Computed values

| crystal | symmetry | theory | remark | enthalpy of mixing ΔH_mix from the Pm-3m end members VPd3 and TaPd3 [meV per atom] |
|---|---|---|---|---|
| TaV2Pd9 | P-3m1 | LAK | doubtful: it includes the strain energy of another functional's geometry | -73.70 |